First-principles data

Q: What does r2SCAN+rVV10 give for CdGeSe3 (C222)?
A: The magnetization M is 0.00 Bohr magnetons per atom.